GeScSbSe2Te2 in I-4m2, -2.4% [001] uniaxial strain
functional: PBE
V/N: 28.0 A^3/atom

potassium tantalum niobium oxide (K2TaNbO6) in P4/mmm
functional: PBE
V/N: 13.0 A^3/atom

W2TeO9 in P4/mmm, +1% biaxial strain in the (001) plane
functional: PBEsol
V/N: 13.9 A^3/atom

inverse perovskite Ti3InN, +1.5% [110] uniaxial strain
functional: r²SCAN
V/N: 14.7 A^3/atom

Hf2ZrGeO8 in P2
functional: MACE-MPA-0 (machine-learned potential)
V/N: 13.5 A^3/atom

lutetium tantalum oxide (LuTa3O9) in P21/m, -0.75% biaxial strain parallel to (100)
functional: r²SCAN
V/N: 12.1 A^3/atom

LiY2Pt in Fm-3m
functional: SevenNet-0 (machine-learned potential)
V/N: 22.0 A^3/atom

CsSnI2Br perovskite in P4/mmm, -1% [100] uniaxial strain
functional: PET-OMat-S (machine-learned potential)
V/N: 46.6 A^3/atom

Pt2Ni2SiGe3 in Pm, +3% biaxial strain in the (010) plane
functional: r²SCAN
V/N: 15.0 A^3/atom

GeSi2N4 in Pm, +1.5% [100] uniaxial strain
functional: GFN1-xTB (tight binding)
V/N: 11.9 A^3/atom

magnesium tantalum oxide (MgTaO3) in Pm-3m
functional: PBEsol
V/N: 12.5 A^3/atom

GeSbSe in Pnna, -1.5% biaxial strain parallel to (001)
functional: PBE+D3(BJ)
V/N: 28.4 A^3/atom